{"formula": "Al3Cu3Se4S2", "sg": "Cm", "xc": "r2SCAN", "density [g/cm³]": 4.358, "mean distance to the nearest neighbour [Å]": 2.294, "lattice constant a [Å]": 6.705, "lattice constant b [Å]": 11.63, "lattice constant c [Å]": 6.370, "β of the conventional cell [°]": 90.08}
{"formula": "HfScAg8", "sg": "P4/m", "xc": "r2SCAN", "density [g/cm³]": 10.20, "mean distance to the nearest neighbour [Å]": 2.895, "lattice constant a [Å]": 6.621, "lattice constant c [Å]": 4.033, "mean distance from the Hf site to its 12 nearest neighbours [Å]": 2.920}
{"formula": "PtK2Se2", "sg": "Immm", "xc": "r2SCAN", "density [g/cm³]": 5.284, "mean distance to the nearest neighbour [Å]": 2.834, "lattice constant a [Å]": 3.765, "lattice constant b [Å]": 7.404, "lattice constant c [Å]": 9.723, "mean distance from the Se site to its 2 nearest neighbours [Å]": 2.493}
{"formula": "Mg2ZrSO3", "sg": "Cm", "xc": "r2SCAN", "density [g/cm³]": 3.495, "mean distance to the nearest neighbour [Å]": 2.048, "lattice constant a [Å]": 11.97, "lattice constant b [Å]": 3.387, "lattice constant c [Å]": 5.217, "β of the conventional cell [°]": 98.92}
{"formula": "NbHf3N4", "sg": "Pmmm", "xc": "r2SCAN", "density [g/cm³]": 12.46, "mean distance to the nearest neighbour [Å]": 2.224, "lattice constant a [Å]": 3.178, "lattice constant b [Å]": 4.502, "lattice constant c [Å]": 6.375, "mean distance from the Nb site to its 6 nearest neighbours [Å]": 2.275}
{"formula": "ordered InP0.75Sb0.25", "sg": "R3m", "xc": "r2SCAN", "density [g/cm³]": 5.002, "mean distance to the nearest neighbour [Å]": 2.587, "lattice constant a [Å]": 4.286, "lattice constant c [Å]": 42.19, "mean distance from the P site to its 4 nearest neighbours [Å]": 2.590}
{"formula": "Mg3Y2La", "sg": "P4/mmm", "xc": "PBEsol", "density [g/cm³]": 3.917, "mean distance to the nearest neighbour [Å]": 3.273, "lattice constant a [Å]": 3.783, "lattice constant c [Å]": 11.54, "mean distance from the La site to its 8 nearest neighbours [Å]": 3.384}
{"formula": "HfZrCo2As2", "sg": "P-4m2", "xc": "HSE06", "density [g/cm³]": 9.327, "mean distance to the nearest neighbour [Å]": 2.495, "lattice constant a [Å]": 4.075, "lattice constant c [Å]": 5.763, "mean distance from the Co site to its 8 nearest neighbours [Å]": 2.495}
{"formula": "Ni3SeO5", "sg": "R3", "xc": "rVV10", "density [g/cm³]": 4.710, "mean distance to the nearest neighbour [Å]": 1.809, "lattice constant a [Å]": 6.127, "lattice constant c [Å]": 10.90, "mean distance from O to its 3 nearest neighbours [Å]": 1.897, "mean distance from Se to its 3 nearest neighbours [Å]": 1.794}
{"formula": "TlKH2F4", "sg": "I422", "xc": "r2SCAN", "density [g/cm³]": 4.624, "mean distance to the nearest neighbour [Å]": 1.561, "lattice constant a [Å]": 5.722, "lattice constant c [Å]": 7.052, "mean distance from the F site to its first shell of neighbours [Å]": 1.139}
{"formula": "Zr3Ga2ScN6", "sg": "C2/m", "xc": "r2SCAN", "density [g/cm³]": 6.563, "mean distance to the nearest neighbour [Å]": 2.185, "lattice constant a [Å]": 10.10, "lattice constant b [Å]": 4.504, "lattice constant c [Å]": 6.374, "β of the conventional cell [°]": 108.8}
{"formula": "Sc3InO6", "sg": "R-3", "xc": "r2SCAN", "density [g/cm³]": 4.535, "mean distance to the nearest neighbour [Å]": 2.064, "lattice constant a [Å]": 5.435, "lattice constant c [Å]": 14.84, "mean distance from the Sc site to its 6 nearest neighbours [Å]": 2.138}
{"formula": "AlCrMn", "sg": "P4/nmm", "xc": "PBEsol", "density [g/cm³]": 6.330, "mean distance to the nearest neighbour [Å]": 2.402, "lattice constant a [Å]": 2.852, "lattice constant c [Å]": 8.640, "mean distance from the Cr site to its 8 nearest neighbours [Å]": 2.449}
{"formula": "Zr2GeSi2", "sg": "C2/c", "xc": "r2SCAN", "density [g/cm³]": 5.960, "mean distance to the nearest neighbour [Å]": 2.652, "lattice constant a [Å]": 8.827, "lattice constant b [Å]": 5.711, "lattice constant c [Å]": 7.140, "β of the conventional cell [°]": 105.5}
{"formula": "stannite GaZn2CuSe4", "sg": "I-42m", "xc": "r2SCAN", "density [g/cm³]": 5.406, "mean distance to the nearest neighbour [Å]": 2.426, "lattice constant a [Å]": 5.640, "lattice constant c [Å]": 11.20, "mean distance from the Zn site to its 4 nearest neighbours [Å]": 2.452}
{"formula": "BiCu2LaO2Te2", "sg": "P4mm", "xc": "PBEsol", "density [g/cm³]": 8.178, "mean distance to the nearest neighbour [Å]": 2.485, "lattice constant a [Å]": 4.078, "lattice constant c [Å]": 9.305, "mean distance from the Te site to its 4 nearest neighbours [Å]": 2.619}